Calculated properties

[r²SCAN+rVV10] Ce2Cs3Te6Tl (No. 12): cell volume per atom = 41.7 Å3/atom
[r²SCAN + SOC] La2O6W (No. 19): valence-band spin-splitting energy = 4 meV, spin splitting of the conduction band = 89 meV, conduction-band spin-splitting coefficient α = 0.38 eV Å
[r²SCAN+U] CoSb2O4 (P42/m): C11 = 67.3 GPa, C12 = 57.9 GPa, C13 = 38.5 GPa, C33 = 125 GPa, C44 = 20.9 GPa, C66 = 39.0 GPa
[r2SCAN] Nb8PdSb4Si2 (No. 121): mean net atomic charge of Nb from Bader analysis = 0.76 e, mean net atomic charge of Pd from Bader analysis = -0.50 e, mean net atomic charge of Si from Bader analysis = -1.10 e, mean net atomic charge of Sb from Bader analysis = -0.84 e
[r2SCAN] Ir5Nb4Sb5 (No. 82), 121Sb Mössbauer spectrum: site-averaged isomer shift δIS (rel. to InSb) = 2.33 mm/s
[r2SCAN] BCoNb (No. 11): mean net atomic charge of Nb from Bader analysis = 1.35 e, mean net atomic charge of Co from Bader analysis = -0.27 e, mean net atomic charge of B from Bader analysis = -1.08 e
[r²SCAN+rVV10] Cu2SnTe4 (No. 121): perceptual lightness L* = 55, redness (a*) = 3, CIELAB b* = -11, CIE 1976 a,b chroma = 12
[r²SCAN shifted to the HSE06 gap] monoclinic LiO3V (No. 15): direct-transition absorption onset at α = 1 × 10⁴ cm⁻¹ = 4.78 eV, calculated onset–gap separation (E_onset − E_gap) = 0.12 eV, direct-transition absorption onset at α = 10 × 10⁴ cm⁻¹ = 4.84 eV, optical absorption coefficient for vertical transitions at a wavelength of 589 nm = 0.00 per μm, ideal PCE at 0.5 μm absorber thickness (direct transitions only) = 0.0 %